Calculated properties

Ir (Fm-3m), free-standing 3.95 nm thick (110) film, 29 atomic layers, 300 K, current along [1-10], by projection on atomic spheres / r²SCAN (remark: a lower magnetic state may have been missed) / fraction of the ballistic conductance carried by surface states (more than 75% of their weight within 5 Å of the surface) 4 %
cubic Mo (molybdenum) (Im3̄m, No. 229), freestanding 2.9 nm (110) film, 13 layers of atoms, upper face decorated with ordered fluorine adatoms (7.1 nm⁻²), J ∥ [11̄1̄], T = 300 K, decomposed by projected weight in spheres around the atoms / r²SCAN / fraction of the ballistic conductance carried by surface states (more than 75% of their weight within 5 Å of the surface) 12 %
cubic Co (cobalt) (Fm3̄m, No. 225), freestanding 3 nm (111) film, decomposed using atomic-sphere projections, conduction along [101̄] at 300 K, film of 15 atomic planes / PBEsol / fraction of the ballistic conductance carried by surface states (more than 75% of their weight within 5 Å of the surface) 1 %